CuCl2(001), top Cu atom (originally bonded to 4 Cl) carrying 2 CH3CN, 1.67 nm² cell | r2SCAN+rVV10 (remark: a lower magnetic state may exist; a state may be metastable) | Bader atomic charge of Cu: 1.12 e | total ligand charge from Bader analysis: 0.18 e | Δz(Cu), outward positive: 2.43 angstrom | minimum Cu-surface bond length: 2.30 angstrom | number of bonds still linking the Cu atom to the surface: 3
Cu(111) with an adatom, added Cu atom (originally bonded to 3 Cu) carrying 2 acac, 1.37 nm² cell | r2SCAN+rVV10 (remark: crowded by its periodic images) | Bader atomic charge of Cu: 0.65 e | total ligand charge from Bader analysis: -1.41 e | Δz(Cu), outward positive: 0.07 angstrom | minimum Cu-surface bond length: 2.39 angstrom | number of bonds still linking the Cu atom to the surface: 3
t-zirconia, interstitial Cu atom (Cu_i) | DFT (r2SCAN) | Bader charge of the Cu atom in charge state +2: 1.06 e | Bader charge of the Cu atom in charge state +1: 0.70 e | Bader charge of the Cu atom in charge state -1: 0.07 e